Computed values

Compound & System & Functional & Remark & Effective coordination number of Hf & Mean bond length of Hf [Å] & Effective coordination number of Zr & Mean bond length of Zr [Å] & Effective coordination number of O & Mean bond length of O [Å] \\
\hline
monoclinic (P21/c) Hf0.5Zr0.5O2 & clamped to the polar phase's (101) plane at -2% biaxial strain, in its own lowest orientation, one quasi-random Hf16Zr16O64 cell & r²SCAN+rVV10 & the monoclinic phase is strongly distorted & 6.1 & 2.104 & 6.2 & 2.120 & 3.2 & 2.116 \\